First-principles data

We ran HISS on a regular Si-Si bond with an added O atom near the Si$_{4}$O$_{5}$N$_{2}$/Si(001) interface (0.1 Å into the a-Si$_{4}$O$_{5}$N$_{2}$ from interface 2) (remark: one site in one model; a lower state of another sort isn't counted; the defect moves or rebonds away from this site; not checked against measurements) and found that its binding energy (positive if bound) relative to a free O atom (charge 0 before and after) is 6.16 eV, its binding energy (positive if bound) relative to a free O atom (Fermi level at the VBM of Si) is 6.16 eV, its binding energy (positive if bound) relative to a free O atom (Fermi level at mid-gap of Si) is 6.16 eV and its binding energy (positive if bound) relative to a free O atom (Fermi level at the CBM of Si) is 6.16 eV.